Task: estimate the r2SCAN result for YPt intermetallic (No. 63).
Answer: unscreened plasma energy of free electrons 4.95 eV, least unscreened plasma energy over polarisations 3.81 eV, lowest plasmon 12.00 eV, sunlight absorbed by an opaque piece 45 %, daylight through a 10 nm film 29 % and width of hyperbolic range 0.00 eV

Task: estimate the r2SCAN result for HfV₄In intermetallic (No. 216).
Answer: reflectance (450 nm) 54 %, reflectance (550 nm) 56 %, reflectance (633 nm) 59 % and reflectance (650 nm) 59 %

Task: estimate the r2SCAN + SOC result for Sr₂AgCuS₂F₂ (No. 115).
Answer: valence spin splitting 0.00 meV and conduction spin splitting 0.00 meV

Task: estimate the r2SCAN result for Pd₆PtGa₂ intermetallic (No. 69).
Answer: reflectance (450 nm) 55 %, reflectance (550 nm) 59 %, reflectance (633 nm) 64 % and reflectance (650 nm) 65 %